{"compound": "lithium zinc arsenide (LiZnAs)", "space_group": "P6₃mc", "experiment": "LiZnAs (zincblende, F-43m): density 4.58 g/cm³", "method": "DFT (PBEsol)", "calculated density [g/cm^3]": 4.989, "mean nearest-neighbour distance [Å]": 2.557, "a-axis length [Å]": 4.123, "unit-cell parameter c [Å]": 6.659, "average distance from the Li site to its 6 nearest neighbors [Å]": 2.704}
{"compound": "LaZn3Al", "space_group": "I4mm", "method": "OFR2", "DOS within ~0.2 eV of E_F [states/eV per atom]": 0.427}
{"compound": "Co₃IrMo₄Rh₈", "space_group": "Cm", "method": "MACE-MPA-0 (machine-learned potential)", "bulk modulus B_0 [GPa]": 289}
{"compound": "NbMo4Co", "space_group": "F-43m", "system": "on the lattice of NbFe4Co", "method": "GAM", "DOS within ~0.2 eV of E_F [states/eV per atom]": 1.071}
{"compound": "Co₂PdSi₂", "space_group": "P4/mbm", "method": "DFT (r2SCAN)", "DOS within ~0.2 eV of E_F [states/eV per atom]": 0.516}
{"compound": "aluminum telluride (Al₂Te₃)", "space_group": "I4₁md", "method": "M06-SX", "strong-absorption onset (α = 10 μm⁻¹) [eV]": 3.440, "589 nm reflectivity [%]": 22.64, "RI at 589 nm": 2.816, "extinction coefficient at 589 nm": 0.000, "RI at 193 nm": 1.719, "extinction coefficient at 193 nm": 2.461}
{"compound": "In2Ge2O7", "space_group": "Fd-3m", "system": "+2.4% uniaxial strain along [110]", "method": "DFT (PBEsol)", "strain energy per atom [meV/atom]": 3.485, "axial stress under uniaxial loading (tensile positive) [GPa]": 4.589}
{"compound": "FeMoO₆Pb₂", "space_group": "I4/m", "method": "PBEsol+SOC", "DOS within ~0.2 eV of E_F [states/eV per atom]": 0.214, "max. atomic spin moment m_s [μ_B]": 3.723, "highest atom-resolved orbital moment m_L in absolute value [μ_B]": 0.059}
{"compound": "Pt₂Se₈TaV", "space_group": "P1̄", "method": "PET-OMat-S (machine-learned potential)", "remark": "doubtful: it includes the strain energy of another functional's geometry", "E_f [eV/atom]": -0.47}
{"compound": "lanthanum diphosphide (LaP₂)", "space_group": "Fm3̄m", "method": "HSEsol", "softest optical mode frequency at q = 0 (negative if unstable) [cm⁻¹]": 194.1}
{"compound": "Pt5NiSnSi2", "space_group": "I-4m2", "method": "BEEF-vdW", "computed band gap [eV]": 0.00}
{"compound": "H4CuO2Cl2", "space_group": "Pmna", "system": "at 2.5 GPa", "method": "PBEsol0", "computed band gap [eV]": 3.96}
{"compound": "germanium tetrafluoride (GeF₄)", "space_group": "C2/c", "method": "rev-vdW-DF2", "E_f [eV/atom]": -2.32}
{"compound": "Ba2Ag4Sn3P", "space_group": "P-4m2", "system": "+1.5% shear strain between [110] and [001]", "method": "GAM", "DOS within ~0.2 eV of E_F [states/eV per atom]": 0.466}
{"compound": "CCl₆SeSr₆", "space_group": "P4/mmm", "system": "in the unit cell of Sr₆CTeCl₆", "method": "r²SCAN0", "computed minimum direct band gap [eV]": 0.963}
{"compound": "Ba₃Bi₂S₇", "space_group": "I4/mmm", "method": "DFT (LDA)", "DOS within ~0.4 eV of E_F [states/eV per atom]": 0.521}
{"compound": "Ba2Sc2O5", "space_group": "C2/m", "method": "hybrid DFT (HSE06)", "strong-absorption onset (α = 10 μm⁻¹) [eV]": 5.894, "589 nm reflectivity [%]": 10.26, "RI at 589 nm": 1.942, "extinction coefficient at 589 nm": 0.000, "RI at 193 nm": 2.591, "extinction coefficient at 193 nm": 0.378}
{"compound": "Co₂MnPdRu₂", "space_group": "P4mm", "method": "rVV10", "remark": "not the ground state", "stiffness matrix element C13 [GPa]": 154.0, "stiffness matrix element C33 [GPa]": 279.2, "stiffness matrix element C44 [GPa]": 119.6, "max. atomic spin moment m_s [μ_B]": 3.104, "magnetocrystalline anisotropy energy E_MCA (positive favors an easy axis) [meV/atom]": -0.014, "K_MCA (> 0 for an easy axis) [MJ/m³]": -0.166}
{"compound": "HgInPSe", "space_group": "R3m", "method": "DFT (r2SCAN)", "bulk modulus B_0 [GPa]": 59}
{"compound": "BiGaHf₂Pt₂", "space_group": "Fdd2", "method": "PET-OMat-S (machine-learned potential)", "cell volume per atom [Å3/atom]": 21.4}
{"compound": "C5FeSe5", "space_group": "C2/c", "system": "-1% biaxial strain in the (100) plane", "method": "hybrid DFT (HSE06)", "computed minimum direct band gap [eV]": 2.438, "hole conductivity effective mass (directional harmonic mean) [mₑ]": 1.092}
{"compound": "CdN₂Si", "space_group": "I4̄2d", "system": "biaxial ε_∥ = -1.2%, (001) plane", "method": "GLLB-SC", "average electron effective mass [mₑ]": 0.32}
{"compound": "InNZn", "space_group": "P4/nmm", "method": "DFT (LDA)", "cell volume per atom [Å3/atom]": 14.6}
{"compound": "Nb5Ir4Pd", "space_group": "P4/mmm", "system": "-2% uniaxial strain along [001]", "method": "DFT (r2SCAN)", "DOS within ~0.2 eV of E_F [states/eV per atom]": 0.780, "strain energy per atom [meV/atom]": 7.231, "axial stress under uniaxial loading (tensile positive) [GPa]": -6.975}